Computed values

Sr2BN2F (210) surface (space group Pnma), outermost layer N, subsurface F by DFT (r2SCAN) -> surface energy γ 0.59 J m⁻²